| crystal | space group | functional | magnetic moment per atom [μ_B/atom] | measured |
|---|---|---|---|---|
| KNb2Fe4P4 | I4/mmm | r²SCAN | 0.00 | - |
| Ca2Cu2Si | C2/c, #15 | r²SCAN | 0.00 | - |
| magnetoplumbite-type barium hexaferrite | - | r2SCAN+U | 0.62 | saturation moment per atom 0.625 μB (M-type hexagonal ferrite (magnetoplumbite), 0 K) |
| CoMoSe4 | Cm | r2SCAN+rVV10 | 0.00 | - |
| BiMnRhSe4 | R3m, #160 | r2SCAN+rVV10 | 0.00 | - |
| Mn2BeAl | F-43m | OFR2 | 0.00 | - |
| ordered Sr0.5Ca0.5Sn2 | P-3m1, #164 | r²SCAN | 0.00 | - |
| Nb11Tc7O52 | P3, #143 | r²SCAN | 0.00 | - |